{"formula": "Cu(111) (clean surface)", "case": "reaction MoCp2H2 → MoH(C5H5)2* + H* (MoCp2H2 = bis(cyclopentadienyl)dihydridomolybdenum), surface cell area 0.88 nm²", "xc": "r2SCAN+rVV10", "Mo-H distance at the transition state (a bond that the reaction breaks) [Å]": 2.65, "lower bound on the transition state's imaginary frequency [cm-1]": 455, "zero-point correction to the transition-state energy (relative to the separated reactants) [eV]": -0.13}
{"formula": "α-cristobalite SiO2(101) surface with a single-silanol density of 4.9 nm⁻²", "case": "reaction O-MoCl4* + Si2H6 → O-MoHCl3* + SiH2(SiH3)Cl (ligand swap with a co-reactant; following O-H* + MoCl5 → O-MoCl4* + HCl; the grafted Mo is bonded to one O of the surface), 1.63 nm² supercell", "xc": "r2SCAN+rVV10", "Mo-H distance at the transition state (a bond that the reaction forms) [Å]": 1.78, "Si-Cl distance at the transition state (a bond that the reaction forms) [Å]": 2.44, "H-Si distance at the transition state (a bond that the reaction breaks) [Å]": 1.67, "Mo-Cl distance at the transition state (a bond that the reaction breaks) [Å]": 2.54, "lower bound on the transition state's imaginary frequency [cm-1]": 137}